| crystal | space group | system | theory | longest distance from Cs to its first shell of neighbours [Å] | change in volume [%] |
|---|---|---|---|---|---|
| CsRbAu2O4 | Amm2 | at 3 GPa | HSE | 2.951 | -12.82 |